Simulation summary

When an M-phase (P21/c) Hf0.5Zr0.5O2 (100) film with 6 layers of metal ions and vacuum on both sides (Hf and Zr in alternate planes, 1×2 cell, bare) is calculated with r2SCAN+rVV10 (remark: not checked against measurements; the k-mesh can miss a band edge), the electron affinity from the bulk CBM, averaged over both surfaces is 3.56 eV. We ran one-shot HSE06 on r2SCAN+rVV10 orbitals and geometries on a Pca2_1 HfO2 (001) slab in vacuum (6 cation layers) (polar axis c, with 1 × (O replaced by N on the positive face and O replaced by F on the negative face) per 26 Å² cell) (remark: not checked against measurements; the k-mesh can miss a band edge) and found that its χ (bulk CBM, P⁺ surface) is 1.91 eV and its electron affinity of the P− face measured from the bulk EC is 2.24 eV.